First-principles data

a-SiO2 (4.1 OH/nm²), P atom (in ClOP; bonded to O and Cl, and to 2 O of the surface) of the adsorbed product of the step O-H* + O-POCl2* → (O)2POCl* + HCl (earlier: POCl3 binds at O-H and loses Cl as HCl), areal coverage of 0.69 per square nanometer
functional: r²SCAN ΔSCF on r²SCAN+rVV10 geometries
remark: its lab check passed, but had no case like this; one small patch, and a learned potential made the glass; the surface is metastable, as it has a lower form; the product may have lower forms
P 2p3/2 core ionization energy (relative to the vacuum level of the surface with no adsorbate, calibrated using one experimental peak): 140.74 eV